Computed values

* TaNbSe2S2I4, freestanding sheet: PBE0@PBE E_vac − E_CBM 2.87 eV